Computed values

* orthorhombic HfO2 [Pca21, No. 29], tantalum atom occupying a hafnium lattice site next to an aluminum atom occupying a hafnium lattice site, minimum-energy configuration at every charge state: HSE06 (remark: not checked against measurements) transition level above valence band (+1/0) 0.88 eV, pressure coefficient of the transition level's height above the valence band (+1/0) -3 meV/GPa, pressure coefficient of the transition level's depth below the conduction band (+1/0) 12 meV/GPa
* Ge(110), with one F on each top Ge atom, etch step (*Ge)(*GeF)GeF2 + F(g) → (*Ge)GeF3 + *GeF• (F• breaking the Ge-Ge chain bond; once the site has reacted with 1 F2), 1.36 nm² cell: r2SCAN+rVV10 zero-point correction to the reaction energy (from the separated reactants to the product) 0.06 eV
* NH2/H-terminated GaN(10-10) (one NH2 on each surface Ga, one H on each surface N), loss peak (mostly the N-H stretch of weakly hydrogen-bonded NH bonded to three Ga) in the infrared difference spectrum (after less before, reacting groups only, field normal to the surface, 20 cm-1 line width) of the step N-H* + HfCl4 → N-HfCl3* + HCl, 1.0 nm² surface cell: r2SCAN+rVV10 (remark: the product may have lower forms) harmonic wavenumber 3329 cm-1
* amorphous oxide with a metal composition of In:Ga:Zn = 1:3:6, O atom (bonded to 1 Ga and 2 Zn; 3.85 Å from the defect) at an O vacancy with one H 4.2 Å away (charge -1; as H on metal; the missing O was bonded to 1 Ga and 3 Zn; the metals nearest to the vacant site are Zn at 1.4 Å, Zn at 1.4 Å, Zn at 1.6 Å, Zn at 3.4 Å and Zn at 3.4 Å): LAK on r2SCAN geometries (remark: such values missed their lab check; a learned potential made the glass; metals trap two of the electrons, and in HSE06 such forms are almost never as stable as charge +1) quadrupole coupling C_Q of ¹⁷O 5.20 MHz
* short-circuited metal-insulator-metal stack (metal: Pt(111), insulator: wurtzite Al0.67Sc0.33N(0001)), 8 cation planes thick, ordered alloy with zigzag chains of the rarer cation, fcc Pt strained to fit the film, single domain, with In in place of all the outermost cations at its top interface, polarized away from the top interface, planes counted from the interface that the polarization points away from: r2SCAN+rVV10 (remark: not checked against measurements; an interface reacted) out-of-plane polar cation-anion offset in cation plane 1 0.94 Å, out-of-plane polar cation-anion offset in cation plane 2 0.44 Å, out-of-plane polar cation-anion offset in cation plane 3 0.48 Å, out-of-plane polar cation-anion offset in cation plane 4 0.49 Å, out-of-plane polar cation-anion offset in cation plane 5 0.49 Å, out-of-plane polar cation-anion offset in cation plane 6 0.48 Å
* m-ZrO2, niobium atom occupying a zirconium lattice site next to a hafnium atom occupying a zirconium lattice site, charge -1, spin 1, about C1 symmetry, nucleus: Zr with 7 O at 2.07 to 2.26 Å, 3.43 Å from the atom with the most spin: PBEsol on HSE06 geometries (remark: not checked against measurements) quadrupole coupling eQVzz/h of ⁹¹Zr -21.0 MHz
* F-43m BP host with germanium incorporated at 1.56% of the phosphorus lattice positions (6.7×10²⁰ cm⁻³), periodic charge-neutral doping, pristine r2SCAN lattice constants, SOC not included: r²SCAN (remark: the same calculation in HSE06 missed its lab check) theoretical change in the band gap on doping (between the host-like band edges) -0.094 eV
* clean rutile SnO2 (110) surface, ordered monolayer of the amine C4H11N (R-NH2 → RNH2*, R = butyl), grafting density 2.33 molecules/nm², 1 per simulation cell: rev-vdW-DF2 (remark: this kind of calculation missed its lab check; sensitive to the slab's thickness; such tilts were far too large) tilt of the tails from the surface normal 63 degrees
* alpha-Al2O3 [R-3c, No. 167], tungsten atom occupying an aluminum lattice site, net spin moment: 3 μB for charge 0, 2 μB for charge -1: DD-r2SCAN (remark: a lower state was found; such values missed their lab check) relaxation energy (charge 0, from the geometry of charge -1) 1.45 eV, Huang Rhys factor (charge 0, from the geometry of charge -1) 26, effective phonon energy (charge 0, along the 0/-1 configuration coordinate) 47 meV, relaxation energy (charge -1, from the geometry of charge 0) 1.24 eV, Huang Rhys factor (charge -1, from the geometry of charge 0) 23, effective phonon energy (charge -1, along the 0/-1 configuration coordinate) 43 meV
* the gas-phase ligand exchange NiCl2 + Si(CH3)3(N(CH3)2) → Ni(N(CH3)2)Cl + SiCl(CH3)3: transition-state theory with Eckart tunneling on ωB97M-V//ωB97X-D3(BJ) (remark: not checked against measurements; the pair may be trapped as a complex) log10 of the rate constant in cm³ molecule⁻¹ s⁻¹ (100 °C, high-pressure limit) -19.5, log10 of the rate constant in cm³ molecule⁻¹ s⁻¹ (200 °C, high-pressure limit) -18.6, log10 of the rate constant in cm³ molecule⁻¹ s⁻¹ (300 °C, high-pressure limit) -17.9, log10 of the rate constant in cm³ molecule⁻¹ s⁻¹ (400 °C, high-pressure limit) -17.5
* ordered Hf0.5Zr0.5O2 [Pc, No. 7], carbon atom occupying an oxygen lattice site, 2Hf+2Zr-coordinated O site (mean 2.19 Å), net spin polarization 1 μB in the +3 charge state and 0 μB in the +2 charge state: DD-r2SCAN (remark: it has rearranged away from the named sites; such values missed their lab check) emission width at 0 K (electron capture at charge +3) 0.50 eV
* the reaction Mo(PhMe)2* → Mo(cyclo[C(CH2)CHCHCHCHCH])(PhMe)* + H* on Mo(110) precovered with 9.1 H per nm², 1.75 nm² cell: optB88-vdW//rev-vdW-DF2 (remark: the same calculation in rev-vdW-DF2 missed its lab check on clean surfaces' barriers) activation barrier from the adsorbed reactant 0.36 eV, energy of the transition state less that on the clean surface, both relative to the gas 0.20 eV
* reaction Al(C2H5)(EtCp)* → Al(C2H5)* + (EtCp)* on Al-terminated Ni2Al3(10-11): RPBE//rev-vdW-DF2 (remark: an adsorbate's ring lies on the surface, and has nearly left its metal; the saddle has no imaginary mode on a rigid slab; the barrier may be too low, as DFT didn't follow the whole path; the top lies below the separated reactants or products) activation barrier from the adsorbed reactant -0.01 eV
* AlN, nitrogen self-interstitial next to a gallium atom occupying an aluminum lattice site, charge +3, C1 symmetry, local vibrational mode: the only one, mainly a stretch of N-N: HSE06 at r2SCAN's lattice (remark: the structure may be metastable in r2SCAN) harmonic wavenumber 2335 cm-1
* pristine (110) facet of Nb, ordered monolayer of the thiol C12H26S (R-SH → RS* + ½ H2, R = dodecyl): BEEF-vdW on rev-vdW-DF2 geometries (remark: not checked against measurements; a small difference, which magnifies errors) reaction energy per added molecule (on going from 3.72 to 4.34 per nm², negative if favourable) -3.1 eV, reaction energy per added molecule (on going from 4.34 to 5.21 per nm², negative if favourable) -1.6 eV
* W2C [P-31m], Na migration by the vacancy mechanism, on W's site, paired with a vacancy of W: PBEsol on r2SCAN geometries (remark: not checked against measurements; activation energies built on it missed their lab check) migration barrier (in all three dimensions) 3.71 eV, top of the highest hop in which the guest moves (above the lowest guest-vacancy pair) 3.54 eV